* In2ScGaO6 (space group R3): r2SCAN+rVV10 calculated largest eigenvalue gap in the neighborhood of the Fermi level 3.036 eV, calculated E_LUMO − E_HOMO 3.036 eV
* Al5 As6 Ga1 (space group Cm), Ge substitutional on As (site 2 of 6), 1 in 18: optB86b-vdW calculated largest eigenvalue gap in the neighborhood of the Fermi level 0.886 eV, calculated E_LUMO − E_HOMO 0.000 eV